DFT results

non-crystalline InGaZnO4 formed by cooling at 3 kelvin per picosecond, O atom (bonded to 2 In and 1 Ga; 2.44 Å from the defect) at an O vacancy (charge +2; the missing O was bonded to 1 In, 1 Ga and 2 Zn; nearest metals Ga at 1.9 Å, In at 2.1 Å, Zn at 2.5 Å, Zn at 2.5 Å and In at 3.7 Å) by HSE06 on r²SCAN geometries (remark: such values missed their lab check; a learned potential made the glass) => ¹⁷O C_Q 5.71 MHz